{"compound": "wurtzite-derived zinc titanium nitride", "method": "r²SCAN", "electron DOS effective mass [m0]": 1.7, "300 K effective density of conduction-band states N_C [per cm³]": 5.4e+19, "energy separation to the next conduction band [eV]": 0.17, "effective mass of holes [m0]": 1.7, "effective hole mass for density of states calculations [m0]": 5.8, "hole effective density of states (Nv) at 300 K [per cm³]": 3.5e+20}
{"compound": "C34H20CaO8", "space_group": "P-1", "method": "r2SCAN+rVV10", "electron DOS effective mass [m0]": 6.5, "300 K effective density of conduction-band states N_C [per cm³]": 4.1e+20, "energy separation to the next conduction band [eV]": 0.47, "effective mass of holes [m0]": 14, "effective hole mass for density of states calculations [m0]": 6.7, "hole effective density of states (Nv) at 300 K [per cm³]": 4.4e+20}
{"compound": "PdAgCaF₆", "space_group": "C2/c", "method": "r²SCAN", "electron DOS effective mass [m0]": 6.0, "300 K effective density of conduction-band states N_C [per cm³]": 3.7e+20, "CB1–CB2 separation within the CBM spin channel [eV]": 0.00, "effective mass of holes [m0]": 2.7, "effective hole mass for density of states calculations [m0]": 3.1, "hole effective density of states (Nv) at 300 K [per cm³]": 1.4e+20}
{"compound": "AcSr₂NaF₈", "space_group": "Pmmm", "method": "r²SCAN", "electron DOS effective mass [m0]": 0.53, "300 K effective density of conduction-band states N_C [per cm³]": 9.6e+18, "energy separation to the next conduction band [eV]": 0.88, "effective mass of holes [m0]": 4.1, "effective hole mass for density of states calculations [m0]": 13, "hole effective density of states (Nv) at 300 K [per cm³]": 1.1e+21}
{"compound": "C₁₅H₁₂N₂O₂", "space_group": "P2₁", "method": "r2SCAN+rVV10", "electron DOS effective mass [m0]": 10, "300 K effective density of conduction-band states N_C [per cm³]": 8.5e+20, "energy separation to the next conduction band [eV]": 0.00, "effective mass of holes [m0]": 13, "effective hole mass for density of states calculations [m0]": 11, "hole effective density of states (Nv) at 300 K [per cm³]": 9.4e+20}
{"compound": "RbLi₂O₃H₃", "space_group": "P2₁/m", "method": "r²SCAN", "electron DOS effective mass [m0]": 0.52, "300 K effective density of conduction-band states N_C [per cm³]": 9.4e+18, "energy separation to the next conduction band [eV]": 1.60, "effective mass of holes [m0]": 6.1, "effective hole mass for density of states calculations [m0]": 6.1, "hole effective density of states (Nv) at 300 K [per cm³]": 3.8e+20}
{"compound": "Au₂AgKF₈", "space_group": "I4̄", "method": "r²SCAN", "electron DOS effective mass [m0]": 8.5, "300 K effective density of conduction-band states N_C [per cm³]": 6.2e+20, "energy separation to the next conduction band [eV]": 0.71, "effective mass of holes [m0]": 4.6, "effective hole mass for density of states calculations [m0]": 14, "hole effective density of states (Nv) at 300 K [per cm³]": 1.3e+21}
{"compound": "Mg₂Na₃SbSe₆", "space_group": "C2/m", "method": "r²SCAN", "electron DOS effective mass [m0]": 1.4, "300 K effective density of conduction-band states N_C [per cm³]": 4.3e+19, "energy separation to the next conduction band [eV]": 2.73, "effective mass of holes [m0]": 0.84, "effective hole mass for density of states calculations [m0]": 4.5, "hole effective density of states (Nv) at 300 K [per cm³]": 2.4e+20}
{"compound": "AlGaCdTeS₃", "space_group": "P1", "method": "r2SCAN+rVV10", "electron DOS effective mass [m0]": 0.26, "300 K effective density of conduction-band states N_C [per cm³]": 3.3e+18, "energy separation to the next conduction band [eV]": 0.60, "effective mass of holes [m0]": 1.2, "effective hole mass for density of states calculations [m0]": 3.2, "hole effective density of states (Nv) at 300 K [per cm³]": 1.5e+20}
{"compound": "NdBi2O4Cl", "space_group": "P4/mmm", "method": "r²SCAN", "electron DOS effective mass [m0]": 0.32, "300 K effective density of conduction-band states N_C [per cm³]": 4.4e+18, "energy separation to the next conduction band [eV]": 2.25, "effective mass of holes [m0]": 1.2, "effective hole mass for density of states calculations [m0]": 2.3, "hole effective density of states (Nv) at 300 K [per cm³]": 8.9e+19}
{"compound": "HgSb4Se7", "space_group": "P-3m1", "method": "r2SCAN+rVV10", "electron DOS effective mass [m0]": 0.13, "300 K effective density of conduction-band states N_C [per cm³]": 1.1e+18, "energy separation to the next conduction band [eV]": 0.26, "effective mass of holes [m0]": 0.39, "effective hole mass for density of states calculations [m0]": 0.46, "hole effective density of states (Nv) at 300 K [per cm³]": 7.9e+18}
{"compound": "AuRbTe₂", "space_group": "P4/mbm", "method": "r2SCAN+rVV10", "electron DOS effective mass [m0]": 4.4, "300 K effective density of conduction-band states N_C [per cm³]": 2.3e+20, "energy separation to the next conduction band [eV]": 0.00, "effective mass of holes [m0]": 1.5, "effective hole mass for density of states calculations [m0]": 4.2, "hole effective density of states (Nv) at 300 K [per cm³]": 2.2e+20}
{"compound": "CrZrTiO6", "space_group": "P42nm", "method": "r2SCAN+U", "electron DOS effective mass [m0]": 6.2, "300 K effective density of conduction-band states N_C [per cm³]": 3.9e+20, "CB1–CB2 separation within the CBM spin channel [eV]": 0.00, "exchange splitting between the conduction band minima of the two spin channels [eV]": 1.71, "effective mass of holes [m0]": 2.4, "effective hole mass for density of states calculations [m0]": 2.1}
{"compound": "Na2AgOsCl8", "space_group": "P2/m", "method": "r2SCAN+rVV10", "electron DOS effective mass [m0]": 7.9, "300 K effective density of conduction-band states N_C [per cm³]": 5.6e+20, "CB1–CB2 separation within the CBM spin channel [eV]": 0.00, "effective mass of holes [m0]": 1.8, "effective hole mass for density of states calculations [m0]": 3.7, "hole effective density of states (Nv) at 300 K [per cm³]": 1.8e+20}
{"compound": "Sn₃CaBr₈", "space_group": "R3̄m", "method": "r2SCAN+rVV10", "electron DOS effective mass [m0]": 1.0, "300 K effective density of conduction-band states N_C [per cm³]": 2.5e+19, "energy separation to the next conduction band [eV]": 0.55, "effective mass of holes [m0]": 1.2, "effective hole mass for density of states calculations [m0]": 3.0, "hole effective density of states (Nv) at 300 K [per cm³]": 1.3e+20}
{"compound": "PaCs₃Cl₈", "space_group": "I4̄2m", "method": "r2SCAN+rVV10", "electron DOS effective mass [m0]": 20, "300 K effective density of conduction-band states N_C [per cm³]": 2.2e+21, "energy separation to the next conduction band [eV]": 0.05, "effective mass of holes [m0]": 9.7, "effective hole mass for density of states calculations [m0]": 19, "hole effective density of states (Nv) at 300 K [per cm³]": 2e+21}